| crystal | symmetry | system | theory | remark | result |
|---|---|---|---|---|---|
| Mg2AsN3 | Cmc21 | interstitial Na | r²SCAN, against HSE06's band edges | - | donor CTL below the CB minimum 0.70 eV; acceptor charge transition level referenced to the VBM 3.45 eV; deepest defect energy level (above the VBM or below the CBM, whichever is closer) 0.70 eV |
| Sn2GeSi | I-42d | interstitial H | r²SCAN, against HSE06's band edges | - | donor CTL below the CB minimum 0.22 eV; deepest defect energy level (above the VBM or below the CBM, whichever is closer) 0.22 eV; acceptor charge transition level referenced to the VBM 0.37 eV; formation energy of H_i⁺ at the VBM 1.56 eV |
| HgBeTe2 | I-42d | Sn on Te's site | r²SCAN+rVV10, against HSE06's band edges | - | donor CTL below the CB minimum 1.52 eV; acceptor charge transition level referenced to the VBM 0.53 eV; deepest defect energy level (above the VBM or below the CBM, whichever is closer) 0.95 eV |
| α-zinc pyrovanadate | #15 | Cu substituting for Zn (Cu_Zn) | r²SCAN, against HSE06's band edges | - | donor CTL below the CB minimum 3.14 eV; acceptor charge transition level referenced to the VBM 2.87 eV; deepest defect energy level (above the VBM or below the CBM, whichever is closer) 1.17 eV |
| GeAs4Se7 | #164 | Ti substituting for Ge (Ti_Ge) | a hydrogen-like model (on r²SCAN+rVV10's band mass) | a hydrogen-like estimate | donor CTL below the CB minimum 0.00 eV; deepest defect energy level (above the VBM or below the CBM, whichever is closer) 0.00 eV |
| PdSi64 | #215 | F interstitial (F_i) | r²SCAN, against HSE06's band edges | - | donor CTL below the CB minimum 0.21 eV; acceptor charge transition level referenced to the VBM 0.91 eV; deepest defect energy level (above the VBM or below the CBM, whichever is closer) 0.21 eV |
| Ga7BN8 | #8 | Pb substituting for Ga (Pb_Ga) | r²SCAN, against HSE06's band edges | - | donor CTL below the CB minimum 1.01 eV; acceptor charge transition level referenced to the VBM 2.91 eV; deepest defect energy level (above the VBM or below the CBM, whichever is closer) 1.01 eV |
| Cd3Te2Se | Cc | Br on Se's site | a hydrogen-like model (on r²SCAN+rVV10's band mass) | a hydrogen-like estimate | donor CTL below the CB minimum 0.01 eV; deepest defect energy level (above the VBM or below the CBM, whichever is closer) 0.01 eV |
| Bi7Ta3O18 | P1 | interstitial Na | r²SCAN, against HSE06's band edges | - | donor CTL below the CB minimum 0.69 eV; acceptor charge transition level referenced to the VBM 2.97 eV; deepest defect energy level (above the VBM or below the CBM, whichever is closer) 0.69 eV |
| erbium orthovanadate | #88 | Cl interstitial (Cl_i) | r²SCAN, against HSE06's band edges | 4f levels left out | donor CTL below the CB minimum 1.79 eV; acceptor charge transition level referenced to the VBM 2.48 eV; deepest defect energy level (above the VBM or below the CBM, whichever is closer) 1.79 eV |
| hafnium diselenide | #164 | F interstitial (F_i) | r²SCAN+rVV10, against HSE06's band edges | - | donor CTL below the CB minimum 0.94 eV; acceptor charge transition level referenced to the VBM 0.21 eV; deepest defect energy level (above the VBM or below the CBM, whichever is closer) 0.21 eV |
| titanium trisulfide | #11 | Zn interstitial (Zn_i) | r²SCAN+rVV10, against HSE06's band edges | - | donor CTL below the CB minimum 0.79 eV; deepest defect energy level (above the VBM or below the CBM, whichever is closer) 0.30 eV |
| Ga4SnO8 | #12 | Si interstitial (Si_i) | r²SCAN, against HSE06's band edges | - | donor CTL below the CB minimum 0.30 eV; deepest defect energy level (above the VBM or below the CBM, whichever is closer) 1.67 eV |
| Ca2Ga2O5 | #46 | Ni substituting for Ga (Ni_Ga) | r²SCAN, against HSE06's band edges | - | donor CTL below the CB minimum 3.09 eV; acceptor charge transition level referenced to the VBM 1.96 eV; deepest defect energy level (above the VBM or below the CBM, whichever is closer) 1.96 eV |
| Ca3MgO4 | #65 | Se interstitial (Se_i) | r²SCAN, against HSE06's band edges | - | donor CTL below the CB minimum 3.84 eV; acceptor charge transition level referenced to the VBM 4.18 eV; deepest defect energy level (above the VBM or below the CBM, whichever is closer) 1.77 eV |
| ordered Cd0.25Zn0.75S | #215 | Ni interstitial (Ni_i) | r²SCAN, against HSE06's band edges | - | donor CTL below the CB minimum 1.20 eV; deepest defect energy level (above the VBM or below the CBM, whichever is closer) 1.20 eV |
| ordered MgTe0.5Se0.5 | #160 | Cu substituting for Mg (Cu_Mg) | r²SCAN+rVV10, against HSE06's band edges | - | donor CTL below the CB minimum 2.50 eV; acceptor charge transition level referenced to the VBM 1.12 eV; deepest defect energy level (above the VBM or below the CBM, whichever is closer) 1.12 eV; photon energy ħω_max at the maximum of the defect emission band 1.27 eV; classical capture barrier height in the configuration coordinate diagram 1.62 eV |
| HfTaN3 | #62 | Sc substituting for Hf (Sc_Hf) | r²SCAN, against HSE06's band edges | - | donor CTL below the CB minimum 0.51 eV; acceptor charge transition level referenced to the VBM 0.01 eV; deepest defect energy level (above the VBM or below the CBM, whichever is closer) 0.01 eV |
| ScGaO3 | #185 | Ru substituting for Sc (Ru_Sc) | r²SCAN, against HSE06's band edges | - | donor CTL below the CB minimum 1.92 eV; acceptor charge transition level referenced to the VBM 3.98 eV; deepest defect energy level (above the VBM or below the CBM, whichever is closer) 1.92 eV |
| ZnH2C4O4 | C2/c | N on O's site | r²SCAN, against HSE06's band edges | - | donor CTL below the CB minimum 2.10 eV; deepest defect energy level (above the VBM or below the CBM, whichever is closer) 2.10 eV; acceptor charge transition level referenced to the VBM 3.45 eV; classical capture barrier height in the configuration coordinate diagram 1.82 eV; photon energy at the acceptor emission maximum 2.55 eV |
| Sr7W4O19 | C2/m | Ti on W's site | r²SCAN, against HSE06's band edges | - | donor CTL below the CB minimum 2.85 eV; acceptor charge transition level referenced to the VBM 1.35 eV; deepest defect energy level (above the VBM or below the CBM, whichever is closer) 1.35 eV |
| InAlP2 | P-4m2 | V on In's site | r²SCAN, against HSE06's band edges | - | donor CTL below the CB minimum 1.96 eV; acceptor charge transition level referenced to the VBM 1.79 eV; deepest defect energy level (above the VBM or below the CBM, whichever is closer) 0.48 eV |
| In3GaO6 | Ia-3 | interstitial Cu | a hydrogen-like model (on r²SCAN's band mass) | a hydrogen-like estimate | donor CTL below the CB minimum 0.02 eV |
| ferroelectric orthorhombic zirconium dioxide | - | F substituting for O (F_O) | r²SCAN, against HSE06's band edges | - | donor CTL below the CB minimum 0.58 eV; deepest defect energy level (above the VBM or below the CBM, whichever is closer) 0.58 eV |